β-Si3N4 in P63/m, Ti on Si's site next to a vacancy of N, charge -2, spin 1/2, on the N site with 3 Si at a mean 1.74 Å, about Cs symmetry, nucleus: N with 2 Si at 1.67 Å and 1 Ti at 2.01 Å, 2.01 Å from the atom with the most spin, mean of 2 alike | r2SCAN on HSE06 geometries (remark: in a test radical the isotropic part was over 25% off the all-electron value) | isotropic ¹⁴N hyperfine coupling a: -2.00 MHz | axial ¹⁴N hyperfine coupling b (A∥ = a + 2b): -0.29 MHz
interfacial W at coincident Ru(0001)/low-quartz SiO₂(0001) (O-terminated), substituting on the most compressed Ru site, one solute atom per 0.82 nm², matched at 13:4 surface cells, rotated by 13.9°, SiO2 strained by -0.9% and -0.9% | r2SCAN meta-GGA (remark: not checked against measurements; an idealized interface, with no sites tried inside the SiO2) | segregation energy from a substitutional site in bulk Ru (negative if bound): -0.84 eV
the gas-phase dissociative ionization e⁻ + Zr(MeCp)2Me → Zr(MeCp)Me⁺ + MeCp + 2 e⁻ | PBE0-D3(BJ)//ωB97X-D3(BJ) (remark: not checked against measurements) | thermochemical threshold energy at 0 K: 10.17 eV
Si–Si pair (neutral atoms, isolated), lowest electronic state found, classical scattering by the repulsive part of the potential, by centre-of-mass energy | scalar-relativistic CCSD(T) (remark: not checked against measurements) | momentum-transfer cross section (at 100 eV): 2.73 Å² | momentum-transfer cross section (at 300 eV): 1.46 Å² | momentum-transfer cross section (at 1000 eV): 0.677 Å² | momentum-transfer cross section (at 3000 eV): 0.268 Å²
tetragonal PbZr₀.₅Ti₀.₅O₃(001) thin film (space group P4mm) with copper (001) top and bottom electrodes shorted together, 17 cation planes thick, ending in (Zr,Ti)O2, ordered alloy, fcc Cu strained to fit the film, abrupt single-domain model | LDA on r2SCAN+rVV10 geometries (remark: the same calculation in r2SCAN+rVV10 missed its lab check; a band edge may be pinned at the Fermi level; includes any change in the interface's bonding) | change in the electron barrier on polarization switching (pointing away from the electrode minus toward it): 1.03 eV
tetragonal Y₅Ni₂Bi in I4/mcm, #140, r2SCAN structure | r2SCAN + SOC | ballistic conductance per area (across the (001) plane): 0.228 ×10¹⁵ S/m² | ballistic conductance per area (across the (100) plane): 0.234 ×10¹⁵ S/m² | ballistic conductance per area (across the (110) plane): 0.223 ×10¹⁵ S/m² | ballistic conductance per area (across the (101) plane): 0.243 ×10¹⁵ S/m² | ballistic conductance per area (across the (111) plane): 0.231 ×10¹⁵ S/m²
gaseous dichlorodioxochromium (CrO2Cl2), Cr atom (bonded to 2 O and 2 Cl), isolated molecule | r2SCAN ΔSCF on r2SCAN+rVV10 geometries (remark: functionals disagree widely; less sure for a transition metal in a compound) | core-level Cr 2p3/2 binding-energy shift (relative to Cr bonded to 6 C in gaseous Cr(CO)6): 5.07 eV | initial-state part of the Cr 2p3/2 shift (relative to Cr bonded to 6 C in gaseous Cr(CO)6): 4.26 eV | final-state (screening) part of the Cr 2p3/2 shift (relative to Cr bonded to 6 C in gaseous Cr(CO)6): 0.81 eV
wurtzite-type ZnO containing In at 4.17% of cation sites and charge-balancing cation vacancies at 2.08% of cation sites, stress-free, one quasi-random Zn45In2O48 cell, single domain | r2SCAN meta-GGA (remark: not checked against measurements) | piezoelectric constant e33: 1.93 C/m² | piezoelectric constant e31: -0.52 C/m² | piezoelectric constant e15: -0.49 C/m² | piezoelectric constant e31,f of a clamped film: -1.68 C/m²